DFT results

protactinium(V) chloride in C2/c, element: Cl, hole: whole by r²SCAN, with a whole hole -> first inflection point of the Cl K-edge with a full core hole 2821.2 eV, energy of the first absorption maximum at the chlorine K edge in the full-core-hole (FCH) approximation 2821.8 eV, cross-section σ at the first chlorine K-edge NEXAFS peak with a full 1s hole 0.049 Mb, photon energy of the most intense Cl 1s NEXAFS resonance with a full core hole 2828.7 eV